Calculated properties

Crystal  Functional  Elongation of the donor bond [pm]
CF3NH2⋯NH(CH3)2 dimer  B3LYP-D3(BJ)  2.01
SiH3OH⋯O(CH3)2 dimer  B3LYP-D3(BJ)  1.58
SiH2FNH2⋯NH2(CH3) dimer  B3LYP-D3(BJ)  1.30